Simulation summary

Q: What does r2SCAN+rVV10 give for the etch step (*O)2Si(OH)2 + H2O(g) + H2O(g) → (*O)Si(OH)3 + *OH + H2O(g) (H2O breaking the Si-O back bond, with a second H2O as the proton's relay; once the site has reacted with 1 H2O) on amorphous SiO2 with 4.1 OH per nm² (at the Si that starts bonded to O at 1.61, O at 1.63, O at 1.63 and O at 1.63 Å, whose 1.63 Å bond breaks, 1.45 nm² cell) (remark: one patch of a glass that a learned potential made; one site of one small amorphous model; the surface is metastable, as it has a lower form)?
A: The calculated energy gap E_g of the thin slab with its surface states prior to the reaction is 6.30 eV, the calculated band gap of the thin slab at the transition state, including surface states is 6.00 eV and the calculated electronic band gap of the thin slab model at the end of the step, including surface states, with any evolved gas removed is 6.44 eV.

Q: What does HSE06-D3(BJ)//r2SCAN+rVV10 give for the reaction SiH3CH3(g) → SiH3* + CH3* (dissociative adsorption) at the two atoms of one dimer (bare Si and bare Si) on otherwise passivated Si(001)-(2×1):Cl surface (2.36 nm² supercell) (remark: its k-points omit Γ, so the gap may be too wide)?
A: The calculated initial band gap E_g of the thin slab with its surface states is 1.56 eV, the energy of the slab's highest occupied state with respect to vacuum prior to reaction is -6.31 eV, the slab LUMO energy relative to vacuum before the reaction step is -4.75 eV, the calculated thin-slab band gap including surface states at the transition state is 1.73 eV and the calculated E_LUMO − E_HOMO of the thin slab with the products on the surface (surface states counted) is 2.29 eV.

Task: estimate the HSE06-D3(BJ)//r2SCAN+rVV10 result for the etch step (*N)2(*NH)SiF + HF(g) + H2O(g) → (*N)2SiF2···*NH2 + H2O(g) (HF adding across the Si-N back bond (to *NH), with H2O as the proton's relay; biaxially strained by +4%) on NH2/NH-terminated β-Si3N4(0001) (6.0 NH2/nm², 6.0 NH/nm²) (1.62 nm² surface cell) (remark: the saddle covers only part of the step).
Answer: calculated band gap of the thin slab at the transition state, including surface states 4.92 eV